Compound & Space group & Case & Functional & Result \\
\hline
aluminum oxide & #167 & (01-12) cleavage through a layer of interstitial H, corundum-type structure, 8.2 H per nm² or 2 per primitive cell of the plane, neutral cell, cut between atomic planes 1.35 Å apart, with O outermost on both sides, with H in the crystal before cleaving & r2SCAN & Bader charge of H (the lower of its 2 distinct values) -0.05 e; Bader charge of H (the higher of its 2 distinct values) -0.04 e; shortest H-H distance 0.714 Å; expansion normal to the sheet 0.13 Å \\
indium(III) phosphide & #216 & H_i at a (110) anti-phase boundary (APB), after sliding sideways from the ideal structure, charge +1 & r2SCAN & Bader charge of H (on the lowest site in the fault) -0.44 e; distance from H to its nearest atom (on the lowest site in the fault) 1.829 Å; Bader charge of H (far from the fault) -0.54 e; distance from H to its nearest atom (far from the fault) 1.428 Å \\
TiAlN2 & I41/amd & interstitial H, most stable site, H next to 2 Ti and 4 N and 2 Al & r2SCAN & Bader charge of H -0.34 e; Bader volume of H 2.9 Å³ \\
germanium & #227 & (111) cleavage through a layer of interstitial H, 14.31 H per nm² or 2 per primitive cell of the plane, neutral cell, cut between atomic planes 2.46 Å apart, with H on the relaxed surface after cleaving & r2SCAN & Bader charge of H (the lower of its 2 distinct values) -0.31 e; Bader charge of H (the higher of its 2 distinct values) -0.30 e; shortest H-Ge distance 1.543 Å; height of H above the outermost host atom 1.54 Å \\